DFT results

compound  symmetry  system  method  remark  result  lab value
InMnTi2  P4/mmm  at 2 GPa  MS2  -  DOS near E_F (about ±0.2 eV) 0.370 states/eV per atom; average Fermi velocity 2.641 10⁵ m/s  -
Cu2Ga4VZr  P4mm  -  DFT-PBEsol  -  bulk modulus B 124 GPa  -
AlAsGaN  Pmm2  -  DFT-r2SCAN  -  volume 16.1 Å³/atom  -
Ru2Te  P63/mmc  -  SevenNet-l3i5 (machine-learned potential)  -  VRH shear modulus G 22.73 GPa; Young's modulus (Voigt–Reuss–Hill average) 64.95 GPa; single-crystal elastic constant C11 160.1 GPa; single-crystal elastic constant C12 150.4 GPa; single-crystal elastic constant C13 126.2 GPa; single-crystal elastic constant C33 264.4 GPa  -
Fe5Mn2Pt3  P2/m  -  DFT-PBEsol  doubtful  density 13.05 g/cc; mean distance to the closest neighbouring atom 2.514 Å; a 4.496 Å; unit-cell parameter b 2.615 Å; c-axis length 10.64 Å; cell angle beta (conventional cell) 97.98 deg  -
In2Se4SnZn  I-42m  -  DFT-PBEsol  -  volume 25.3 Å³/atom  -
Cl3Ge  R-3  at 1 GPa  r2SCAN+D3(BJ)  -  median photon energy of the optical transitions 9.148 eV  -
ordered Cd0.8Hg0.2O  C2/m  (001)-plane biaxial strain: +1.2%  DFT-PBEsol  -  volume 13.4 Å³/atom  -
LuNaTe2  P63/mmc  -  BEEF-vdW  -  lowest optical phonon frequency at Γ (imaginary shown as negative) 29.10 cm-1  -
LaPdAuSn2  P4/nmm  -  PET-MAD-S 1.6 (machine-learned potential)  -  enthalpy of formation -0.77 eV/atom  -
C5H9I4Hg2NO2  P1  -  HSE06+D3  -  density 4.155 g/cc; mean distance to the closest neighbouring atom 1.502 Å; a 7.875 Å; unit-cell parameter b 10.54 Å; c-axis length 11.36 Å; mean radius of the first coordination shell around the iodine site 2.875 Å  -
AlIn5P5Sb  P3m1  uniaxially strained by +2% along [1-100]  DFT-r2SCAN  -  a 4.248 Å; c-axis length 20.61 Å; density 4.587 g/cc; mean distance to the closest neighbouring atom 2.533 Å; shortest center-to-vertex distance in the P coordination polyhedron 2.357 Å; maximum first-shell P–neighbour separation r_max 2.586 Å  -
Ge3SSe2  Amm2  -  r2SCAN+rVV10  -  volume 23.0 Å³/atom  -
B27-BTi  -  -  DFT (LDA)  -  DOS near E_F (about ±0.2 eV) 0.520 states/eV per atom  -
Ni5O8  F-43m  -  MVS  doubtful: the run may have ended in a false, metastable or unconverged electronic or spin state  DOS near E_F (about ±0.4 eV) 0.647 states/eV per atom; maximum local spin moment 0.001 μB  -
GeNb3O6  P6322  -  DFT-PBEsol  -  DOS near E_F (about ±0.4 eV) 0.431 states/eV per atom  -
AsBaCuOSr  Cm  -  sX-LDA  doubtful: a label or description may not fit the structure that was computed  computed energy band gap 1.00 eV  -
ScSb3S3Te3  Pm  -  MACE-MPA-0 (machine-learned potential)  doubtful: it includes the strain energy of another functional's geometry  enthalpy of formation -0.51 eV/atom  -
ordered PtIn0.75Al0.25  I4/mmm  -  DFT-r2SCAN  -  enthalpy of formation -0.56 eV/atom  -
P4Pd4Zr3  I-42m  -  DFT-PBEsol  -  enthalpy of formation -0.88 eV/atom  -
SrMg2NiF8  P2/m  spins parallel  DFT-r2SCAN  -  volume 12.8 Å³/atom  -
BaCaTaNbO6  F-43m  +1% uniaxial strain along [001]  AM05  -  DOS near E_F (about ±0.2 eV) 0.258 states/eV per atom  -
As2S2Se  R-3m  (0001)-plane biaxial strain: +1.5%  SOGGA  -  computed energy band gap 0.54 eV  unstrained As2S2Se (amorphous): optical gap = 1.79 eV (298 K, photon energy where absorption coefficient is about 8 cm-1, optical transmission)
C11H17NSe3  P1  -  rVV10  doubtful  hole effective mass m_h* harmonically averaged over directions 5.155 mₑ  -
BiCdSSe  R3m  -  DFT-HSE06  -  DOS near E_F (about ±0.2 eV) 0.489 states/eV per atom  -
CN2OSe2  P212121  at 2 GPa  r2SCAN+D3(BJ)  -  volume 16.2 Å³/atom  -
O3Sb2  Pmmn  -  r2SCAN+rVV10  doubtful: it includes the strain energy of another functional's geometry  energy relative to the Pccn phase 205.0 meV atom⁻¹  -
CdCu7  Fm-3m  uniaxially strained by +0.75% along [001]  DFT-PBEsol  -  DOS near E_F (about ±0.2 eV) 0.313 states/eV per atom; E_strained − E_unstrained 0.132 meV atom⁻¹; uniaxial stress σ (positive in tension) 0.507 GPa  -
C2NiW2  P4/mbm  -  DFT-PBE  -  enthalpy of formation 0.38 eV/atom  -
Sr2TaNbN2O4  P4cc  at 2.5 GPa  DFT-PBEsol  -  volume 12.8 Å³/atom  -
Fe4NiPd2Rh  P4/mmm  -  MACE-MPA-0 (machine-learned potential)  -  volume 13.3 Å³/atom  -
Ag9Al5Zn  R3  -  DFT-PBEsol  -  volume 17.5 Å³/atom  -